Computed values

Calculations on gaseous PdCl2(tmeda) (name: dichloro(tetramethylethylenediamine)palladium) with ωB97M-V without VV10//ωB97X-D3(BJ) (remark: not checked against measurements) yield an average static electronic dipole polarizability of 23.1 Å³. With ωB97M-V without VV10//ωB97X-D3(BJ), we obtain for gaseous MoCl5(py) (name: pentachloro(pyridine)molybdenum) (remark: not checked against measurements) an average static electronic dipole polarizability of 28.3 Å³. With ωB97M-V without VV10//ωB97X-D3(BJ), we obtain for gaseous Ga(NH2)(NHtBu)2 (name: amidobis(tert-butylamido)gallium) (remark: not checked against measurements) an average static electronic dipole polarizability of 22.9 Å³. Calculations on gaseous Co(C2Me2)(CO)2(NO) (name: (2-butyne)dicarbonyl(nitrosyl)cobalt) with ωB97M-V without VV10//ωB97X-D3(BJ) (remark: not checked against measurements; spin-contaminated) yield an average static electronic dipole polarizability of 18.6 Å³.